Calculated properties

* molybdenum (Im-3m, No. 229), ordered alloy with Sn substituting for 1 of 16 Mo atoms, uncharged Mo$_{15}$Sn ordered cell, symmetry Pm-3m: r²SCAN (remark: good to about 1 Å³) volume change per Sn atom (from the pure host) 4.1 Å³